Calculated properties

We ran r2SCAN meta-GGA on the (110) facet of tetragonal Hf2MoPd intermetallic (P4/mmm, no. 123) (7.0 Å film) and found that its mean nearest-neighbour (NN) spacing is 2.790 angstrom, its slab thickness d between the centres of the outermost atoms is 4.608 angstrom and its smallest interatomic separation is 2.772 angstrom.

We ran Stillinger-Weber (force field) on orthorhombic CdHg4Se3Te2 (Imm2, no. 44) (remark: without LO-TO splitting) and found that its top zone-centre optical mode is 232 cm^-1.

We ran optB86b-vdW on tetragonal MgZn2Al2 intermetallic (I4/mmm, no. 139) and found that its DOS within ~0.2 eV of EF is 0.282 states/eV per atom.

We ran r2SCAN meta-GGA on a neutral As-on-Ga antisite (site 1 of 3) in InGaAsSb (Pmm2) (24-atom cell, from the pure elements) and found that its energy of formation is 1.72 eV.